DFT results

PW91 predicts that Cu1 H6 Mg1 Sn2 in No. 38 (remark: doubtful: it includes the strain energy of another functional's geometry) has a formation energy of 0.25 eV per atom. r2SCAN gives Ru2NiSi6 in Immm (on the lattice of Co2NiSi6) a theoretical band gap of 0.00 eV.